{"formula": "orthorhombic HfWTi2O8", "sg": "Cmmm", "case": "neutral hafnium antisite on the titanium site, 24 atoms/cell", "xc": "HSE06", "density of states within about 0.4 eV of the Fermi level [states/eV per atom]": 0.305}